Calculated properties

| Formula | Symmetry | System | Theory | Theoretical largest spacing between adjacent energy levels near the Fermi level [eV] | Theoretical HOMO-LUMO energy gap ΔEHL [eV] |
|---|---|---|---|---|---|
| InGa6P7 | Imm2 | neutral P vacancy (site 1 of 4), 28-atom cell | LDA | 0.214 | 0.000 |